{"formula": "MnThO", "sg": "P4/nmm", "xc": "r2SCAN+rVV10", "formation energy per atom [eV per atom]": -1.80}
{"formula": "ZrNbAs", "sg": "P4/nmm", "xc": "DFT-r2SCAN", "formation energy per atom [eV per atom]": -0.92}
{"formula": "BaCaAl", "sg": "P63/mmc", "xc": "DFT-r2SCAN", "formation energy per atom [eV per atom]": -0.07}
{"formula": "LiClO2", "sg": "P4_2/ncm", "xc": "DFT-r2SCAN", "formation energy per atom [eV per atom]": -0.79}